Simulation summary

formula; space group; theory; result; lab value
Zr₁₂PdIn₃; P4/mmm; PET-OMat-S (machine-learned potential); "isotropic shear modulus μ (Hill approximation) 31.14 GPa; VRH Young's modulus 83.91 GPa; stiffness matrix element C11 124.3 GPa; stiffness matrix element C12 74.59 GPa; stiffness matrix element C13 75.47 GPa; stiffness matrix element C33 124.1 GPa"; -
Rh₄CuNiAl₆; C2/m; PET-OMat-S (machine-learned potential); "isotropic shear modulus μ (Hill approximation) 66.75 GPa; VRH Young's modulus 176.7 GPa; maximum zone-centre phonon frequency ω_max of the modelled cell 357.8 cm⁻¹; mixing energy relative to Rh₂CuAl₃ and Rh₂NiAl₃ in the Cmmm structure 1.763 meV atom⁻¹; Poisson's ratio (Voigt–Reuss–Hill average) 0.323; polycrystalline longitudinal sound velocity 5.946 km s⁻¹"; -
FePt₄Pd₄; I4/mmm; EAM (force field); "isotropic shear modulus μ (Hill approximation) 69.13 GPa; VRH Young's modulus 190.9 GPa; stiffness matrix element C11 373.9 GPa; stiffness matrix element C12 184.8 GPa; stiffness matrix element C13 236.9 GPa; stiffness matrix element C33 329.8 GPa"; -
LaYAgCu; P4mm; SevenNet-l3i5 (machine-learned potential); "isotropic shear modulus μ (Hill approximation) 18.05 GPa; VRH Young's modulus 49.09 GPa; stiffness matrix element C11 74.73 GPa; stiffness matrix element C12 44.40 GPa; stiffness matrix element C13 50.68 GPa; stiffness matrix element C33 88.88 GPa"; -
MgCdAgInS₄; Cm; DFT-PBEsol; "isotropic shear modulus μ (Hill approximation) 16.09 GPa; VRH Young's modulus 44.16 GPa; maximum zone-centre phonon frequency ω_max of the modelled cell 382.8 cm⁻¹; mixing energy relative to Mg₂AgInS₄ and Cd₂AgInS₄ in the Cm structure -0.254 meV atom⁻¹; Poisson's ratio (Voigt–Reuss–Hill average) 0.372; polycrystalline longitudinal sound velocity 4.305 km s⁻¹"; -
In3GaSe3S; Pmc21; PET-OMat-S+D3(BJ) (machine-learned potential); "isotropic shear modulus μ (Hill approximation) 14.29 GPa; VRH Young's modulus 36.66 GPa; Poisson's ratio (Voigt–Reuss–Hill average) 0.283"; -
HfZr2Zn3; P4/mmm; PET-OMat-S (machine-learned potential); "isotropic shear modulus μ (Hill approximation) 39.56 GPa; VRH Young's modulus 105.7 GPa; stiffness matrix element C11 130.2 GPa; stiffness matrix element C12 96.63 GPa; stiffness matrix element C13 96.27 GPa; stiffness matrix element C33 131.1 GPa"; -
Zn4SeS3; Cm; DFT (r2SCAN); "isotropic shear modulus μ (Hill approximation) 34.28 GPa; VRH Young's modulus 89.35 GPa; Poisson's ratio (Voigt–Reuss–Hill average) 0.303; polycrystalline longitudinal sound velocity 5.201 km s⁻¹; shear sound speed (polycrystalline) 2.763 km s⁻¹; Debye temperature Θ_D from the average sound velocity 337.6 K"; -
CsTlO₂; R3̄m; DFT-PBEsol; "isotropic shear modulus μ (Hill approximation) 25.94 GPa; VRH Young's modulus 70.13 GPa; stiffness matrix element C11 120.8 GPa; stiffness matrix element C12 79.29 GPa; stiffness matrix element C13 44.21 GPa"; -
Mg4SnGeO8; F-43m; MACE-MPA-0 (machine-learned potential); "isotropic shear modulus μ (Hill approximation) 79.30 GPa; VRH Young's modulus 203.1 GPa; maximum zone-centre phonon frequency ω_max of the modelled cell 727.0 cm⁻¹; mixing energy relative to Mg₂GeO₄ and Mg₂SnO₄ in the Fd3̄m structure 8.499 meV atom⁻¹; Poisson's ratio (Voigt–Reuss–Hill average) 0.281; polycrystalline longitudinal sound velocity 7.647 km s⁻¹"; -
LuScS₂Br₂; Pmm2; MACE-MPA-0+D3(BJ) (machine-learned potential); "isotropic shear modulus μ (Hill approximation) 20.08 GPa; VRH Young's modulus 47.71 GPa; Poisson's ratio (Voigt–Reuss–Hill average) 0.188"; -
wurtzite GaAs; P63mc; PET-MAD-S 1.6 (machine-learned potential); "isotropic shear modulus μ (Hill approximation) 40.24 GPa; VRH Young's modulus 99.66 GPa; stiffness matrix element C11 122.2 GPa; stiffness matrix element C12 40.99 GPa; stiffness matrix element C13 25.63 GPa; stiffness matrix element C33 142.4 GPa"; "GaAs (F-43m): Young's modulus = 116 GPa; GaAs (zincblende, F-43m): shear modulus = 48.8 GPa (isotropic polycrystal average)"
Zr3Pt3ZnAl2; Amm2; PET-OMat-S (machine-learned potential); "isotropic shear modulus μ (Hill approximation) 60.26 GPa; VRH Young's modulus 159.0 GPa; Poisson's ratio (Voigt–Reuss–Hill average) 0.319; polycrystalline longitudinal sound velocity 4.736 km s⁻¹; shear sound speed (polycrystalline) 2.441 km s⁻¹; Debye temperature Θ_D from the average sound velocity 311.4 K"; -
Ba₂LiAg₃In₂Ge₂; Pmm2; PET-OMat-S (machine-learned potential); "isotropic shear modulus μ (Hill approximation) 13.11 GPa; VRH Young's modulus 35.71 GPa; maximum zone-centre phonon frequency ω_max of the modelled cell 310.0 cm⁻¹; mixing energy relative to Ba₂LiAg₃In₄ and Ba₂LiAg₃Ge₄ in the P4̄m2 structure 7.854 meV atom⁻¹; Poisson's ratio (Voigt–Reuss–Hill average) 0.361; polycrystalline longitudinal sound velocity 3.093 km s⁻¹"; -
ordered Zr₀.₅Ti₂.₅Co₂Si₃; Amm2; MACE-MPA-0 (machine-learned potential); "isotropic shear modulus μ (Hill approximation) 86.30 GPa; VRH Young's modulus 221.8 GPa; maximum zone-centre phonon frequency ω_max of the modelled cell 461.0 cm⁻¹; mixing energy relative to Zr₃Co₂Si₃ and Ti₃Co₂Si₃ in the Cmcm structure 6.382 meV atom⁻¹; Poisson's ratio (Voigt–Reuss–Hill average) 0.285; polycrystalline longitudinal sound velocity 7.242 km s⁻¹"; -
Cd4Zn2S3Te3; Cm; Stillinger-Weber (force field); "isotropic shear modulus μ (Hill approximation) 26.63 GPa; VRH Young's modulus 69.33 GPa; maximum zone-centre phonon frequency ω_max of the modelled cell 413.3 cm⁻¹; Poisson's ratio (Voigt–Reuss–Hill average) 0.302; polycrystalline longitudinal sound velocity 4.159 km s⁻¹; shear sound speed (polycrystalline) 2.217 km s⁻¹"; -
Pd₈SbP₂; C2/m; PET-OMAD-S (machine-learned potential); "isotropic shear modulus μ (Hill approximation) 34.28 GPa; VRH Young's modulus 96.21 GPa; Poisson's ratio (Voigt–Reuss–Hill average) 0.403; polycrystalline longitudinal sound velocity 4.513 km s⁻¹; shear sound speed (polycrystalline) 1.816 km s⁻¹; Debye temperature Θ_D from the average sound velocity 248.1 K"; -
Sr2PdAuZn2; Pmc21; PET-OMat-S (machine-learned potential); "isotropic shear modulus μ (Hill approximation) 18.20 GPa; VRH Young's modulus 48.54 GPa; maximum zone-centre phonon frequency ω_max of the modelled cell 147.3 cm⁻¹; mixing energy relative to SrPdZn and SrAuZn in the Pnma structure 6.743 meV atom⁻¹; Poisson's ratio (Voigt–Reuss–Hill average) 0.334; polycrystalline longitudinal sound velocity 3.200 km s⁻¹"; -
NbRuAl2; P4/mmm; PET-OMAD-S (machine-learned potential); "isotropic shear modulus μ (Hill approximation) 90.22 GPa; VRH Young's modulus 228.9 GPa; stiffness matrix element C11 280.9 GPa; stiffness matrix element C12 108.5 GPa; stiffness matrix element C13 113.9 GPa; stiffness matrix element C33 251.3 GPa"; -
Mg2MoWSe8; P2; PET-OMAD-S (machine-learned potential); "isotropic shear modulus μ (Hill approximation) 16.55 GPa; VRH Young's modulus 44.97 GPa; maximum zone-centre phonon frequency ω_max of the modelled cell 265.8 cm⁻¹; mixing energy relative to MgMoSe₄ and MgWSe₄ in the P2/c structure 0.109 meV atom⁻¹; Poisson's ratio (Voigt–Reuss–Hill average) 0.358; polycrystalline longitudinal sound velocity 3.601 km s⁻¹"; -
ordered Cs₀.₅Rb₀.₅AuO; Immm; DFT-PBEsol; "isotropic shear modulus μ (Hill approximation) 10.86 GPa; VRH Young's modulus 28.77 GPa; maximum zone-centre phonon frequency ω_max of the modelled cell 545.6 cm⁻¹; mixing energy relative to RbAuO and CsAuO in the I4/mmm structure 5.008 meV atom⁻¹; Poisson's ratio (Voigt–Reuss–Hill average) 0.324; polycrystalline longitudinal sound velocity 2.415 km s⁻¹"; -
In4GaPSb4; Cm; DFT-PBEsol; "isotropic shear modulus μ (Hill approximation) 24.12 GPa; VRH Young's modulus 61.94 GPa; Poisson's ratio (Voigt–Reuss–Hill average) 0.284; empirically predicted hardness H_V 3.642 GPa; polycrystalline longitudinal sound velocity 3.797 km s⁻¹; shear sound speed (polycrystalline) 2.085 km s⁻¹"; -
SrMg₂Rh₂; P4/mbm; PET-MAD-S 1.6 (machine-learned potential); "isotropic shear modulus μ (Hill approximation) 30.85 GPa; VRH Young's modulus 80.92 GPa; stiffness matrix element C11 128.4 GPa; stiffness matrix element C12 50.30 GPa; stiffness matrix element C13 45.24 GPa; stiffness matrix element C33 108.8 GPa"; -
KCdSbCl₆; P312; MACE-MPA-0 (machine-learned potential); "isotropic shear modulus μ (Hill approximation) 5.28 GPa; VRH Young's modulus 14.00 GPa; stiffness matrix element C11 28.00 GPa; stiffness matrix element C12 15.87 GPa; stiffness matrix element C13 8.45 GPa; stiffness matrix element C33 12.89 GPa"; -